Calculated properties

hybrid DFT (HSE06) run on Ti2WAl(110) surface (space group P4/mmm), thickness t = 4.6 Å (remark: doubtful: it includes the strain energy of another functional's geometry) finished: surface energy γ = 2.4 J/m²